DFT results

In3Ga2Sn2 (C2/m), (110) surface, 9.1 Å film by r2SCAN -> DOS within ~0.2 eV of E_F 0.370 states/eV per atom
RbH2SeI (Pmma), K substituting for Rb, 1 in 8 by HSE06 (remark: doubtful) -> lattice parameter c 6.694 Å, relative change in mean atomic volume -0.483 %
(0 1 0) IrSiTe surface (P2₁/c, No. 14), slab thickness = 9.4 Å by r2SCAN -> surface formation energy 1.43 J m-2
LaIrZn (Pnma), (001) surface, 12.3 Å film by HSE06 -> workfunction 2.42 eV
CoPt₂Ge₄ (C2/m, No. 12) by PBEsol -> heat of formation -0.37 eV atom⁻¹
InGaAl2N4 (I-42m), neutral In-on-Al antisite, 40-atom cell, from the pure elements by PBEsol -> E_form 3.10 eV
YIr₂ (P6₃/mmc, No. 194), Ta-on-Y substitution (Ta_Y), 25% Ta doping by HSE06 -> DOS within ~0.4 eV of E_F 0.435 states/eV per atom
InSiTe₃ (P3̄1m, No. 162), Pt-on-Si substitution (Pt_Si), substitution level 1/6 by HSE06 -> calculated HOMO-LUMO gap 0.000 eV
MgPt2Al (P4/mmm), (110) surface, 6.1 Å film by HSE06 (remark: doubtful: it includes the strain energy of another functional's geometry) -> surface formation energy 1.59 J m-2
(0 0 1) RuAsTe surface (P2₁/c, No. 14), slab thickness = 14.7 Å by PET-MAD-S 1.6 (machine-learned potential) -> surface formation energy 1.05 J m-2
Ga₆N₅P (R3, No. 146) by r2SCAN -> calculated widest DOS gap near the Fermi level E_F 1.594 eV, calculated HOMO-LUMO gap 1.594 eV
Mo₂V₂S₅Se₃ (Pm, No. 6), Nb-on-vanadium substitution (Nb_V) (next to 1 S and 5 Se), substitution level 1/4 by PBEsol (remark: doubtful: it includes the strain energy of another functional's geometry) -> ΔE_sub -0.21 eV
YAu2Ga2 (I4/mmm), (100) surface, 4.0 Å film by LDA -> workfunction 4.61 eV
Ta₅Rh₄Pt (P4/mmm, No. 123) by MACE-MPA-0 (machine-learned potential) (remark: without LO-TO splitting) -> ω_max(Γ) 173 1/cm
VSe (Cmcm, No. 63), Au-on-vanadium substitution (Au_V), substitution level 1/16 by PBEsol -> ΔE_sub 1.78 eV
(112̄0) Na₂Li₂SrP₂ surface (R3̄m, No. 166), slab thickness = 8.8 Å by HSE06 -> calculated energy gap 1.51 eV
V₂FeNiSn₂ (I4̄2d, No. 122), neutral Sn monovacancy (v_Sn), vs. pure elements, 24 atoms/cell by PBEsol -> E_form 4.45 eV
K₃BP₂ (C2/c, No. 15), neutral P monovacancy (V_P), calculated in a cell of 24 atoms by HSE06 -> average outward displacement of the defect's nearest neighbors -0.606 Å, largest displacement of a host atom 0.678 Å
Cr3Si-type Ti₃Pt, Ni-on-Pt substitution (Ni_Pt), substitution level 1/8 by PBEsol -> DOS within ~0.4 eV of E_F 1.224 states/eV per atom
(1 0 1) MnFe₂Ni₃ surface (P4/mmm, No. 123), slab thickness = 9.5 Å by HSE06 -> magnetization M 2.03 μ_B/atom
(0 0 1) SrPdSi surface (P2₁3, No. 198), slab thickness = 13.0 Å by vdW-DF (remark: doubtful: it includes the strain energy of another functional's geometry) -> surface formation energy 1.06 J m-2
(0 1 0) NbCoAl surface (Pnma, No. 62), slab thickness = 5.8 Å by r2SCAN -> mean nearest-neighbor separation 2.408 Å, height difference between the highest and lowest nuclei in the film 4.111 Å, minimum nearest-neighbour distance 2.370 Å
Na₂LiTlCl₆ (R3, No. 146), Ag-on-Na substitution (Ag_Na) (site 1 of 2), substitution level 1/6 by HSE06 -> ΔE_sub 2.70 eV
NaBaGaF₆ (P312, No. 149), neutral F monovacancy (V_F), calculated in a cell of 27 atoms by HSE06 -> calculated widest DOS gap near the Fermi level E_F 5.168 eV, calculated HOMO-LUMO gap 1.850 eV, total magnetization of the cell 1 Bohr magnetons, largest local spin magnetic moment μ_spin 0.148 Bohr magnetons